Calculations on the first intermediate in the aqueous cleavage of the Ga-O bond of Ga(OH)2(H2O)-OSi(OH)3 (a cluster model of a silicate of Ga) by H2O2 (keeping its O-O bond) (3 further explicit waters, etchant at 1 mol/L, a path on which the metal first binds the new group; at this point: with the bond whole and a new group other than water on the metal) with ωB97M-V/SMD//B3LYP-D4 yield a Wiberg bond index of the Ga–O bond to the leaving group of 0.59, a central Ga atomic charge (IAO) of 1.33 e and a leaving-oxygen IAO charge of -1.02 e.
Calculations on the intermediate state in Ga-O bond cleavage by H$_{2}$SO$_{4}$(aq) in Ga$_{2}$O$_{3}$ modeled as the cluster Ga(OH)$_{2}$(H$_{2}$O)-OGa(OH)$_{2}$(H$_{2}$O) (3 further explicit waters, etchant at 1 mol/L, its parts already together, a path on which the metal first binds the new group; at this point: with the bond whole and a new group other than water on the metal) with ωB97M-V/SMD//B3LYP-D4 yield a Wiberg bond index of the Ga–O bond to the leaving group of 0.43.